Task: estimate the DFT (PBEsol) result for orthorhombic Ga4AlP2N2Sb [Imm2].
Answer: E_f -0.27 eV/atom

Task: estimate the PET-MAD-S 1.6 (machine-learned potential) result for orthorhombic Zr4Nb4AlGa3 [Amm2].
Answer: V/N 19.3 Å³ per atom

Q: What does DFT (PBEsol) give for InGa2As2Sb [Cm] (remark: doubtful: it relaxed to a cell whose proportions differ from the given one's by over 8%)?
A: The V/N is 26.3 Å³ per atom.

Q: What does r2SCAN meta-GGA give for trigonal CsSrGaCl6 [P312]?
A: The calculated minimum direct band gap is 4.322 eV.

Task: estimate the MACE-MPA-0 (machine-learned potential) result for lonsdaleite-type tin (-1.5% biaxial strain in the (0001) plane) (remark: without LO-TO splitting).
Answer: highest phonon wavenumber at q = 0 (without LO–TO splitting) 167 1/cm
When Sn (β-Sn, I41/amd) is measured, the highest zone-centre phonon is 126.6 cm⁻¹ (Γ5 mode, zero-pressure value of fit to pressure data, Raman spectroscopy).

Q: What does r²SCAN+D3(BJ) give for ZrTi2S2Se4 [P3m1] (on the lattice of ZrSn2S2Se4) (remark: without LO-TO splitting)?
A: The highest phonon wavenumber at q = 0 (without LO–TO splitting) is 315 1/cm.

Q: What does HSE06 hybrid DFT give for monoclinic SrAgO2 [C2/m]?
A: The calculated band gap Eg is 1.89 eV.

Task: estimate the HISS+SOC result for rhombohedral zinc selenide (ZnSe) [R3m] (on the lattice of ZnS).
Answer: calculated band gap Eg 3.51 eV
When unstrained ZnSe (zincblende, F-43m) is measured, the band gap is 2.67 eV.

Q: What does DFT (PBEsol) give for tetragonal Ba4H4ICl3 [I4mm]?
A: The C13 is 26.32 GPa, the C33 is 36.90 GPa, the C44 is 15.27 GPa, the isotropic Poisson ratio (VRH) is 0.302, the aggregate compressional wave velocity VP is 3.430 km s⁻¹ and the transverse sound velocity vt of the polycrystalline aggregate is 1.828 km s⁻¹.

Q: What does HSE06 hybrid DFT give for cubic MgNbIrZn [F-43m]?
A: The calculated band gap Eg is 0.41 eV.

Task: estimate the PET-MAD-S 1.6 (machine-learned potential) result for trigonal Ti2Ge3C5 [P3m1].
Answer: lowest ω_opt(Γ) (< 0 if imaginary) 85.81 1/cm, lattice thermal conductivity at 300 K, averaged over x, y and z 93.30 W/m-K, basal-plane (⊥ c) lattice thermal conductivity at T = 300 K 114.8 W/m-K, c-axis component of the lattice thermal conductivity tensor at 300 K 50.27 W/m-K and directionally averaged lattice thermal conductivity at 300 K without isotope scattering 158.6 W/m-K

Task: estimate the mBEEF result for trigonal Sc3HfGa2C2 [P3m1].
Answer: E_f -0.67 eV/atom

Task: estimate the r2SCAN meta-GGA result for ScHfZnCd [P4mm].
Answer: E_f -0.23 eV/atom

Q: What does HSE06 hybrid DFT give for monoclinic VMo2S4 [C2/m] (remark: not the ground state)?
A: The magnetic moment is 0.43 μB/atom.

Task: estimate the PET-OMAD-S (machine-learned potential) result for CuAu-ordered Ga0.5Al0.5N [P-4m2] (+1.12% shear strain between [100] and [001]).
Answer: strain energy Es 0.632 meV/atom and σ_shear 1.666 GPa

Q: What does HSE06 hybrid DFT give for trigonal CaLi2As2 [P-3m1]?
A: The calculated band gap Eg is 0.00 eV.